- WMo2Si6 (C222), (001) surface, 19.7 Å film: PET-OMAD-S (machine-learned potential) surface energy 1.82 J/m2
- Cd2SnO4 (Pbam), (010) surface, 10.0 Å film: PET-MAD-S 1.6 (machine-learned potential) surface energy 1.08 J/m2
- (001) aluminum nitride surface (Fm3̄m, #225), 14.2-Å-thick slab: MEAM (force field) surface energy 1.58 J/m2
- (001) sodium surface (Pm3̄n, #223), 4.1-Å-thick slab: PET-OMAD-S (machine-learned potential) surface energy 0.24 J/m2; vs observed: Na (bcc, Im-3m): mean surface energy 0.273 J/m² (polycrystal, ultrasonic measurement)
- alpha-quartz GeO2 (P3121), (0001) surface, 5.7 Å film: PET-OMAD-S (machine-learned potential) surface energy 1.71 J/m2
- Mg3La (Fm-3m), (110) surface, 10.5 Å film: PBE+D3 (remark: doubtful: it includes the strain energy of another functional's geometry) surface energy 1.05 J/m2
- (101̄0) platinum ditelluride surface (P3̄m1, #164), 14.0-Å-thick slab: LDA (remark: doubtful: it includes the strain energy of another functional's geometry) surface energy 0.81 J/m2
- (110) CuNi surface (P4/mmm, #123), 5.3-Å-thick slab: MEAM (force field) surface energy 1.62 J/m2
- rhombohedral Bi (R-3m), (11-20) surface, 13.7 Å film: GGA-PBEsol (remark: doubtful: it includes the strain energy of another functional's geometry) surface energy 0.48 J/m2; vs observed: Bi (phase not stated): mean surface energy 0.55 J/m² (523 K, approximate value)
- (111) palladium surface, 6.7-Å-thick slab: GGA-PBEsol surface energy 1.71 J/m2; vs observed: Pd (fcc, Fm-3m): mean surface energy 2.1 J/m²
- (100) t-hafnia surface, 5.4-Å-thick slab: LDA (remark: doubtful: it includes the strain energy of another functional's geometry) surface energy 2.27 J/m2
- Li2AgCd (F-43m), (110) surface, 4.6 Å film: SevenNet-0 (machine-learned potential) surface energy 0.60 J/m2